DFT results

r²SCAN+SOC gives a substitutional As impurity at the Se site (site 1 of 4) in trigonal Ti$_{2}$Sn$_{3}$S$_{6}$Se$_{4}$ in P3m1 (1 out of 12) (remark: doubtful: it includes the strain energy of another functional's geometry) a substitution energy of 1.69 eV.
r²SCAN+D3(BJ)+SOC gives a substitutional Pt impurity at the Pd site (site 2 of 5) in tetragonal Pd$_{12}$AuSn$_{3}$ in P4/mmm (1 out of 24) (remark: doubtful: it includes the strain energy of another functional's geometry) a substitution energy of 0.16 eV.
DFT-HSE06 gives a substitutional Cd impurity at the Al site (6-fold site) in mullite-type Bi$_{2}$Al$_{4}$O$_{9}$ (1 out of 8) (remark: doubtful: it includes the strain energy of another functional's geometry) a substitution energy of 8.41 eV.
DFT-HSE06 predicts that Hf substituting for Y (13-fold site) in Y4Rh3Au in P4/mmm (1 in 16) (remark: doubtful: it includes the strain energy of another functional's geometry) has a substitution energy of 0.44 eV.
SOGGA11 gives a substitutional Al impurity at the Ge site (site 3 of 3) in monoclinic SnGe$_{5}$Te$_{6}$ in Pm (1 out of 10) (remark: doubtful: it includes the strain energy of another functional's geometry) a substitution energy of -0.70 eV.
r²SCAN+SOC gives a substitutional I impurity at the Te site (site 1 of 2) in monoclinic Cd$_{2}$Zn$_{2}$SeTe$_{3}$ in C2 (1 out of 12) (remark: doubtful: it includes the strain energy of another functional's geometry) a substitution energy of 1.14 eV.
DFT-PBEsol gives a substitutional Hg impurity at the Ga site in hexagonal Mg$_{2}$Cu$_{3}$Ga in P6$_{3}$/mmc (1 out of 6) a substitution energy of 0.77 eV.
DFT-PBEsol predicts that Cd substituting for Zn in Pd9Cu2Zn in P4/mmm (1 in 4) has a substitution energy of 0.35 eV.
DFT-r2SCAN predicts that a substitutional As impurity at the Sb site in orthorhombic YbCuSb in Cmc2$_{1}$ (1 out of 8) (remark: doubtful: it includes the strain energy of another functional's geometry) has a substitution energy of -0.41 eV.
DFT-r2SCAN predicts that a substitutional In impurity at the Zn site in defect chalcopyrite zinc gallium selenide in I$\bar{4}$ (1 out of 5) has a substitution energy of 1.55 eV.
DFT-HSE06 predicts that a substitutional Si impurity at the P site in tetragonal Ga$_{4}$PAs$_{3}$ in P$\bar{4}$m2 (1 out of 4) (remark: doubtful: it includes the strain energy of another functional's geometry) has a substitution energy of 2.02 eV.
MS-B86bl predicts that a substitutional Cu impurity at the Rh site in trigonal RhSn in P$\bar{3}$m1 (1 out of 18) (remark: doubtful: it includes the strain energy of another functional's geometry) has a substitution energy of 0.69 eV.
DFT-r2SCAN gives a substitutional As impurity at the N site (site 2 of 2) in orthorhombic beryllium silicon nitride in Pna2$_{1}$ (1 out of 32) (remark: doubtful: the cell isn't fully relaxed) a substitution energy of 6.79 eV.
r²SCAN+rVV10 predicts that a substitutional O impurity at the N site (6-fold site) in orthorhombic Mg$_{3}$MnN$_{3}$ in Cmcm (1 out of 12) has a substitution energy of -2.50 eV.
DFT-r2SCAN predicts that a substitutional vanadium impurity at the Al site (6-fold site) in δ-Pd$_{2}$Al$_{3}$ in P$\bar{3}$m1 (1 out of 18) has a substitution energy of 2.03 eV.
r²SCAN+rVV10 predicts that a substitutional Al impurity at the In site (site 2 of 2) in epsilon-indium monoselenide (1 out of 16) has a substitution energy of -0.34 eV.
SevenNet-0+D3(BJ) (machine-learned potential) predicts that a substitutional Sb impurity at the Se site (site 4 of 5) in monoclinic Hf$_{4}$S$_{2}$Se$_{5}$Te in Pm (1 out of 20) has a substitution energy of 2.01 eV.
BEEF-vdW gives a substitutional N impurity at the O site (site 2 of 8) in monoclinic Hf$_{3}$ZrO$_{8}$ in Pm (1 out of 16) (remark: doubtful: it includes the strain energy of another functional's geometry) a substitution energy of 5.10 eV.
DFT-r2SCAN gives a substitutional Lu impurity at the Pd site in cubic PdSe$_{2}$ (palladium diselenide) in Pa$\bar{3}$ (1 out of 8) a substitution energy of -2.81 eV.
BEEF-vdW gives a substitutional Sb impurity at the Mg site in orthorhombic Li$_{2}$MgCl$_{4}$ in Cmmm (1 out of 4) (remark: doubtful: it includes the strain energy of another functional's geometry) a substitution energy of 5.32 eV.
DFT-r2SCAN predicts that a substitutional In impurity at the Zn site in hexagonal Hf$_{3}$Pd$_{3}$Zn$_{2}$ in P6$_{3}$/mcm (1 out of 8) has a substitution energy of -0.07 eV.
MS0 gives a substitutional vanadium impurity at the Cd site (site 1 of 3) in trigonal Mg$_{3}$Cd$_{3}$Se$_{2}$Te$_{4}$ in P3m1 (1 out of 9) (remark: doubtful: it includes the strain energy of another functional's geometry) a substitution energy of 0.26 eV.
DFT-PBEsol predicts that Pb substituting for Sn (4-fold site) in SrMg2Sn2 in Cmme (1 in 12) has a substitution energy of 0.25 eV.
DFT-HSE06 predicts that a substitutional P impurity at the Te site (site 1 of 2) in monoclinic CsRbAg$_{2}$ZrTe$_{4}$ in P2 (1 out of 16) has a substitution energy of 1.92 eV.